DFT results

With DFT (r2SCAN), we obtain for Y₆Ru₅Cu in Immm, #71 a plasma frequency of 4.83 eV, a rms Fermi velocity of 5.70 ×10⁵ m/s, a resistivity times mean free path of 12.8 ×10⁻¹⁶ Ω m², a lowest plasma frequency of 4.78 eV, a highest plasma frequency of 4.90 eV and a resistivity times mean free path along best axis of 12.2 ×10⁻¹⁶ Ω m².
Calculations on CeCo₂Si₂ in I4/mmm, #139 with DFT (r2SCAN) yield a mean Bader basin volume (Ce) of 18.6 Å³, a mean Bader basin volume (Co) of 13.7 Å³ and a mean Bader basin volume (Si) of 15.2 Å³.
Calculations on LaMn₃Sc₄O₁₂ in Im3̄, #204 with r2SCAN+U yield a field gradient Vzz (La) of 0.00 ×10²¹ V/m², a field gradient Vzz (Mn) of 8.87 ×10²¹ V/m², a field gradient's asymmetry (Mn) of 0.49, a quadrupole coupling size (Mn) of 70.8 MHz, a highest NQR line (Mn) of 20.4 MHz and a field gradient Vzz (Sc) of 0.34 ×10²¹ V/m².
Calculations on Y₂MgIr₃Ge₄ in P4̄m2, #115 with DFT (r2SCAN) yield a plasma frequency of 4.24 eV, a rms Fermi velocity of 5.35 ×10⁵ m/s, a resistivity times mean free path of 15.3 ×10⁻¹⁶ Ω m², a lowest plasma frequency of 2.49 eV, a highest plasma frequency of 4.89 eV and a resistivity times mean free path along best axis of 11.7 ×10⁻¹⁶ Ω m².
With DFT (r2SCAN), we obtain for Zn₃InGa₂ in C2/m, #12 a width of hyperbolic range of 0.00 eV and a mean interband ε2 from 800 to 2500 nm of 87.
With DFT (r2SCAN), we obtain for LaY2Pd9 in P4/mmm a volume of 17.6 Å³ per atom.
Calculations on Sr₂Cu₃GaSn₄ in P4̄m2, #115 with DFT (r2SCAN) yield a colour CIELAB (L*) of 78, a colour CIELAB (a*) of -1, a colour CIELAB (b*) of 3 and a colour CIELAB (C*) of 4.
With DFT (r2SCAN), we obtain for ordered Hf₀.₅Ti₀.₅Pd₂ in C2/m, #12 a quadrupole coupling size (Ti) of 11.6 MHz and a highest NQR line (Ti) of 2.46 MHz.
Calculations on CoSi₄ in I4/mmm, #139 with DFT (r2SCAN) yield a colour CIELAB (L*) of 78, a colour CIELAB (a*) of 1, a colour CIELAB (b*) of 4 and a colour CIELAB (C*) of 4.
With r2SCAN+rVV10, we obtain for BaCuBSe₃ in C2/m, #12 an electron density of states mass of 0.96 m_e, an effective density of conduction states at 300 K of 2.3e+19 per cm³, a distance to the next conduction band of 1.01 eV, a hole mass of 0.68 m_e, a hole density of states mass of 2.2 m_e and an effective density of valence states at 300 K of 8.2e+19 per cm³.
With DFT (r2SCAN), we obtain for Mg₃Pd₄Al₂ in P3̄m1, #164 a permittivity at 633 nm (ε1) of -8.2 and a permittivity at 633 nm (ε2) of 4.9.
Calculations on CaFe₂Al in Pmma, #51 with DFT (r2SCAN) yield a net moment of 1.17 μB per atom.
Calculations on YAg₆Al₄ in P6̄m2, #187 with DFT (r2SCAN) yield a bulk modulus of 97 GPa.
Calculations on Ca2VO4 in Pbam with r2SCAN+U shifted to the HSE06 gap yield a refractive index at 589 nm (along a) of 2.03, a refractive index at 589 nm (along b) of 2.14 and a refractive index at 589 nm (along c) of 2.11.
With DFT (r2SCAN), we obtain for BaZnSbH in P3m1, #156 an electron mass (in the ab plane) of 0.13 m_e and an electron mass (along c) of 1.2 m_e.
Calculations on CaZn₃Al₄ in P4/mmm, #123 with DFT (r2SCAN) yield a volume of 18.4 Å³ per atom.
Calculations on Mg2ZnNpO6 in R3 with r2SCAN+U yield a magnetisation of 0.10 T.
Calculations on GaNbO4 in P2/c with DFT (r2SCAN) yield an electrons per atom (filled shells, O 2p) of 4.9 and a band centre from the valence band top (filled shells, O 2p) of -2.29 eV.
With hybrid DFT (HSE06), we obtain for CdInCrO₄ in Imma, #74 a calculated band gap of 2.88 eV.
With DFT (r2SCAN), we obtain for Ta₃NbW in C2/m, #12 an absorption of a small sphere in water (400 to 700 nm) of 14 μm²/μm³ and an absorption of a small sphere in water (700 to 1350 nm) of 5.6 μm²/μm³.
With r2SCAN+U shifted to the HSE06 gap, we obtain for sarcopside-type Co₃(PO₄)₂ in P2₁/c, #14 a refractive index at 589 nm (at 41° from a) of 1.73, a refractive index at 589 nm (at 40° from c) of 1.78 and a refractive index at 589 nm (along b) of 1.78.
Calculations on La2PtAg in P21/m with DFT (r2SCAN) yield a wavelength (dip in reflectance) of 480 nm and a reflectance (dip in reflectance) of 37 %.
Calculations on BaLa₃Te₄ in Cmmm, #65 with r2SCAN+rVV10 (remark: metallic, and in good metals electrons carry most of the heat) yield a bulk over shear modulus of 2.02, a longitudinal sound speed of 3.74 km/s, a transverse sound speed of 2.04 km/s, a mean sound speed of 2.28 km/s, a Debye temperature of 206 K and a minimum lattice thermal conductivity of 0.40 W/(m K).
Calculations on TlBi(SO₄)₂ in R3̄, #148 with DFT (r2SCAN) yield a hole mass (in the ab plane) of 1.9 m_e and a hole mass (along c) of 1.3 m_e.
Calculations on AuGeTe in Pca2₁, #29 with DFT (r2SCAN) yield an interband ε2 (3 eV) of 21 and an interband ε2 (5 eV) of 6.3.
Calculations on C2H3BF4LiN in P21/c with r2SCAN+rVV10 shifted to the HSE06 gap yield an onset of direct absorption at 1 per μm of 8.90 eV, a calculated onset above band gap of 0.03 eV, an onset of direct absorption at 10 per μm of 8.97 eV, a direct absorption at 589 nm of 0.00 per μm and an efficiency of an ideal solar cell 0.5 μm thick by direct absorption of 0.0 %.
With r2SCAN+rVV10 shifted to the HSE06 gap, we obtain for Cs2(SeH)I in P21/m an onset of direct absorption at 1 per μm of 4.62 eV, a calculated onset above band gap of 0.53 eV, an onset of direct absorption at 10 per μm of 5.20 eV, a direct absorption at 589 nm of 0.00 per μm and an efficiency of an ideal solar cell 0.5 μm thick by direct absorption of 0.0 %.
With DFT (r2SCAN), we obtain for ScAu₄Zn₂Al in R3̄m, #166 a shear modulus of 27.0 GPa, a Young's modulus of 75.1 GPa, a Poisson ratio of 0.39, a density of 12.3 g/cm³, a hydrostatic bulk modulus of 112 GPa and a universal anisotropy index of 1.1.
With r2SCAN+rVV10, we obtain for WMoS4 in Cmm2 a gap slope with pressure of -105 meV/GPa, a calculated gap slope with log volume of 3.86 eV, a calculated least direct gap slope with log volume of -0.13 eV and a hydrostatic bulk modulus of 36.8 GPa.
With DFT (r2SCAN), we obtain for VS in P63/mmc a hole mass (in the ab plane) of 3.1 m_e and a hole mass (along c) of 5.9 m_e.
Calculations on BaAg₇F₁₂ in Im3̄, #204 with DFT (r2SCAN) yield a net moment of 0.15 μB per atom.
With DFT (r2SCAN), we obtain for CuCrZrS4 in P2/m a mean Bader basin volume (Cu) of 11.6 Å³, a mean Bader basin volume (Cr) of 9.9 Å³, a mean Bader basin volume (Zr) of 12.1 Å³ and a mean Bader basin volume (S) of 23.5 Å³.